thortveitite-type Mg2As2O7 (C2/m); HSE06; calculated band-gap energy: 5.52 eV
In13Ge2B2As15S64 (P1); HSE06; calculated band-gap energy: 2.77 eV
ZnTiN2 (zinc titanium nitride) (Pm, monoclinic); HSE06; calculated band-gap energy: 2.60 eV
BeAlGeN3 (Cmc21, orthorhombic); HSE06; calculated band-gap energy: 4.72 eV
Ho2Pt (Pnma, orthorhombic); r²SCAN (remark: 4f levels left out); calculated band-gap energy: 0.00 eV
Ce3BiGe4O16 (C222, orthorhombic); HSE06; calculated band-gap energy: 0.61 eV
CaRh2O4 (Pnma); HSE06; calculated band-gap energy: 2.77 eV
ZnSi5P (P-3m1, trigonal); HSE06; calculated band-gap energy: 0.61 eV
Rb2LuScO4 (Pmma, orthorhombic); HSE06; calculated band-gap energy: 5.09 eV
LiInF4 (Pbcn); r²SCAN; calculated band-gap energy: 5.17 eV
SnIr2Te2S (P21, monoclinic); HSE06; calculated band-gap energy: 0.88 eV
K2NaInSb2 (Ibam, orthorhombic); HSE06; calculated band-gap energy: 1.16 eV